First-principles data

| Compound | Symmetry | Case | Functional | Result |
|---|---|---|---|---|
| Ge2Si3 | Imma | -2% biaxial strain in the (010) plane | HSE06 | computed E_g (direct) 0.673 eV |
| monoclinic ZnBe3S3Te | No. 6 | - | LDA | computed E_g (direct) 1.635 eV |
| monoclinic sulfur (S) | No. 12 | - | GAM | computed E_g (direct) 1.215 eV |
| K2BaSnI6 | R3 | at 4 GPa | SCAN0 | computed E_g (direct) 4.288 eV |
| trigonal PtZr2S6 | No. 162 | - | HSE06+D3 | computed E_g (direct) 2.264 eV; median optical transition energy 4.917 eV |
| K2TeAt6 | I4/m | - | mTASK | computed E_g (direct) 2.123 eV |
| AsOFCl2 | P21/c | on the lattice of POFCl2 | vdW-DF-C09 | computed E_g (direct) 3.236 eV |
| AuCl3 | P21/c | +2.25% biaxial strain in the (001) plane, other dimensions held | evGW0@r2SCAN | computed E_g (direct) 3.849 eV; median optical transition energy 9.005 eV |
| monoclinic SnZr4Se10 | No. 12 | - | HSE06+D3(BJ) | computed E_g (direct) 1.306 eV |
| Li6TaBiO8 | Fmm2 | -1% uniaxial strain along [010] | HSE06 | computed E_g (direct) 3.921 eV; strain energy E_s 0.457 meV atom⁻¹; uniaxial tensile stress (negative in compression) -1.498 GPa |
| In5GaAlP7 | R3m | - | HSE06 | computed E_g (direct) 1.473 eV |
| rhombohedral ZrAl2BaO6 | No. 155 | - | TPSS | computed E_g (direct) 3.278 eV |
| cubic cesium hexafluorosilicate (Cs2SiF6) | No. 225 | -1% biaxial strain in the (111) plane | GW (G0W0@PBEsol) | computed E_g (direct) 10.74 eV |
| ScInS2 | R3m | - | HSE06 | computed E_g (direct) 2.216 eV |
| trigonal CdNa2STe | No. 156 | - | HSE06 | computed E_g (direct) 2.266 eV |
| trigonal Ge2SnS2Te | No. 156 | - | LC-ωPBE | computed E_g (direct) 3.895 eV |
| cubic RbCs2AsF6 | No. 225 | +2.4% biaxial strain in the (110) plane | OFR2 | computed E_g (direct) 4.409 eV |
| ZnNbVO6 | Cm | - | r2SCAN | computed E_g (direct) 2.600 eV |
| triclinic C3H6Cl6Si3 | No. 2 | at 1 GPa | DD-RSH-CAM | computed E_g (direct) 8.640 eV |
| Pb3SeO6 | R-3 | - | r2SCAN | computed E_g (direct) 2.180 eV |
| rhombohedral Sn5S2Se2Te | No. 160 | +1.6% biaxial strain in the (10-10) plane, other dimensions held | GW (G0W0@r2SCAN) | computed E_g (direct) 0.351 eV |
| monoclinic In2Al3Y3N8 | No. 10 | on the lattice of Y3Sc3In2N8 | TASK | computed E_g (direct) 2.893 eV |
| cubic IrSbTe | No. 198 | +2% biaxial strain in the (111) plane, other dimensions held | HSE06 | computed E_g (direct) 1.661 eV; hole effective mass (harmonic mean over directions) 0.259 mₑ; strain energy E_s 17.19 meV atom⁻¹; average in-plane normal stress (+ tensile, − compressive) 6.016 GPa |
| orthorhombic GaSCl | No. 38 | +0.75% biaxial strain in the (001) plane | HSE12 | computed E_g (direct) 4.656 eV |
| triclinic Cd2Ag3CuGe2S2Te6 | No. 1 | - | PBE0 | computed E_g (direct) 1.355 eV |
| In4AlP3Sb2 | Imm2 | on the lattice of Ga4AlP3Sb2 | LDA | computed E_g (direct) 0.469 eV |
| SrO2 | I4/mmm | at 9 GPa | DD-RSH-CAM | computed E_g (direct) 6.511 eV |
| tetragonal TaCs2SBr5 | No. 107 | - | EV93 | computed E_g (direct) 2.201 eV |
| C26H10F4S4 | P21/c | at 1.5 GPa | r2SCAN+D3(BJ) | computed E_g (direct) 2.186 eV |
| monoclinic Ge4SeTe3 | No. 6 | +0.8% uniaxial strain along [100] | evGW0@r2SCAN | computed E_g (direct) 0.421 eV |
| hexagonal Bi2Si3O9 | No. 176 | +2.4% uniaxial strain along [1-100] | HSE06 | computed E_g (direct) 5.073 eV |
| hexagonal SnKAs | No. 186 | +2% biaxial strain in the (10-10) plane | SCAN | computed E_g (direct) 0.563 eV |